Within DFT-HSE06, Si/Ce co-doped tetragonal ZrO2 (P42/nmc) with 3.12% Si and 3.12% Ce on the cation sites (zero external stress, random alloy modelled by one Zr30SiCeO64 SQS) (remark: not checked against measurements) is found to have a theoretical energy gap (counting any defect levels) of 4.3 eV. monoclinic HfO2 (P21/c) alloyed with Si and Sn at 3.12% and 3.12% of the metal sites, respectively (zero external stress, random alloy modelled by one Hf30SiSnO64 SQS) was studied in HSE06 on r2SCAN+rVV10 geometries (remark: not checked against measurements), where its theoretical energy gap (counting any defect levels) equals 5.4 eV. (In, F) co-doped anatase TiO2 (1 In_Ti + 1 F_O in 16 f.u.) (minimum-energy arrangement among those tried, cell and ions relaxed to zero stress, Pmm2) was studied in HSE06 on r2SCAN+rVV10 geometries (remark: not checked against measurements), where its theoretical energy gap equals 3.7 eV. Within DFT (LDA), Be/Hf co-doped rocksalt AlN with 25% Be and 25% Hf on the cation sites (zero external stress, random alloy modelled by one Al24Be12Hf12N48 SQS) (remark: the same calculation in HSE06 missed its lab check) is found to have a theoretical energy gap (counting any defect levels) of 1.6 eV. the polar Pca2₁ phase of ZrO2 with 12.5 cat.% Ti (coherent with the (111) plane of the polar phase at 0% biaxial strain, in its own most stable orientation, one SQS supercell (Zr28Ti4O64)) was studied in HSE06 on r2SCAN+rVV10 geometries (remark: not checked against measurements), where its theoretical energy gap (counting any defect levels) equals 4.6 eV. non-polar orthorhombic (Pbcn) HfO2 with N on 3.12% of the anion sites and compensating vacancies on 1.56% of the O sites (clamped to the polar phase's (111) plane at +2% biaxial strain, in its own lowest orientation, Hf32O61N2 cell) was studied in r2SCAN+rVV10 (remark: not checked against measurements), where its theoretical energy gap (counting any defect levels) equals 3.9 eV. GaN (wurtzite), Be content 4.17% and Si content 4.17% of cation sites (zero external stress, random alloy modelled by one Ga44Be2Si2N48 SQS) was studied in r2SCAN+rVV10 (remark: the same calculation in HSE06 missed its lab check), where its theoretical energy gap (counting any defect levels) equals 2.5 eV. polar orthorhombic (Pca21) Hf0.5Zr0.5O2 with Sc on 12.5% of the cation sites and W on 6.25% of the cation sites (stress-free, one quasi-random Hf13Zr13Sc4W2O64 cell, uniform polarization reversal with the polar and spacer layers swapping roles) was studied in HSE06 on r2SCAN+rVV10 geometries (remark: another path to the same state is lower), where its theoretical energy gap (at the transition state) equals 4.2 eV. Within HSE06 on r2SCAN+rVV10 geometries, HfO2 (polar orthorhombic, Pca2_1) co-doped with Al on 6.25% and Gd on 6.25% of cation sites, with charge-compensating vacancies on 3.12% of the O sublattice (zero external stress, random alloy modelled by one Hf28Al2Gd2O62 SQS) (remark: not checked against measurements; the polar phase is strongly distorted; 4f levels left out) is found to have a theoretical energy gap (counting any defect levels) of 5.8 eV. AlN (wurtzite), Mg content 8.33% and Zr content 8.33% of cation sites ((0001)-oriented film at -1% biaxial strain, single Al40Mg4Zr4N48 special quasirandom structure, lowest unconstrained polarization-switching path found for 48 formula units) was studied in HSE06 on r2SCAN+rVV10 geometries, where its theoretical energy gap (at the transition state) equals 3.8 eV. the polar Pca2₁ phase of HfO2 with 6.25 cat.% Ti (coherent with the (001) plane of the polar phase at +2% biaxial strain, in its own most stable orientation, one SQS supercell (Hf30Ti2O64)) was studied in HSE06 on r2SCAN+rVV10 geometries (remark: not checked against measurements), where its theoretical energy gap (counting any defect levels) equals 4.7 eV. ZnO (wurtzite), Li content 4.17% and Y content 4.17% of cation sites (0 GPa, one Zn44Li2Y2O48 quasirandom supercell, lowest of the unconstrained ferroelectric switching paths found, 48 formula units) was studied in HSE06 on r2SCAN+rVV10 geometries, where its theoretical energy gap (at the transition state) equals 2.7 eV.